Calculated properties

According to DFT (r2SCAN), the (010) surface plane of LiNdTi2O6 (#26) has a surface energy γ of 1.2 J/m². According to DFT (r2SCAN), SnSi15 (#216) has a magnetization M of 0.0 Bohr magnetons per atom. According to DFT (r2SCAN), thallium metavanadate (#28) has a volume per atom of 17 Å³ per atom. According to DFT (r2SCAN), Ca3Al22N24 (#164) has a ΔH_f of -1.4 eV/atom. At the DFT (r2SCAN) level, LaTa2O6 (#12) shows a magnetization M of 0.0 Bohr magnetons per atom. At the r2SCAN+rVV10 level, the (0001) surface of CuGe6Te7 (R3) shows a surface energy γ of 0.3 J/m². According to DFT (r2SCAN), Mn2C (#60) has a magnetization M of 1.8 Bohr magnetons per atom. At the DFT (r2SCAN) level, ZnBeS2 (#29) shows a magnetization M of 0.0 Bohr magnetons per atom. According to optB86b-vdW, Sn2Ge2Te2SeS (#26) has a mass density of 5.78 g/cc and a signed distance to the hull of all other phases (positive above) of 25 meV atom⁻¹. According to r2SCAN+rVV10, NbNi2Te2 (Pnma) has a volume per atom of 20 Å³ per atom. According to rev-vdW-DF2, AlSeF7 (#2) has a volume per atom of 15 Å³ per atom. At the DFT (r2SCAN) level, Zr2Nb2C3As (#166) shows a ΔH_f of -0.9 eV/atom. At the r2SCAN+rVV10 level, RhIn13Bi13 (#146) shows a G of 12 GPa and a Young's modulus (Y) of 32 GPa. At the DFT (r2SCAN) level, MnZrN (#129) shows a mass density of 6.86 g/cc, a signed distance to the hull of all other phases (positive above) of 79 meV atom⁻¹, an E_coh per atom of 5.79 eV/atom and an electronic DOS g(E_F) of 0.49 per eV per atom. At the hybrid DFT (HSE06) level, CoV3O9 (#15) shows a theoretical minimum vertical gap between the valence and conduction bands of 3.16 eV. According to DFT (PBEsol), Pd16Se7 (I-43m) has a magnetization M of 0.0 Bohr magnetons per atom.